First-principles data

Compound, System, Theory, d_min(H_mol–H_surf) [Å], net QTAIM (Bader) charge of the adsorbed species [e]
clean Cu(111) surface, "H2 adsorbed on a full inhibitor layer of thiophene (bound by thiophene → C4H3S* + ½ H2; 4.7 per nm²), 1.48 nm² supercell", r²SCAN+rVV10, 2.58, 0.00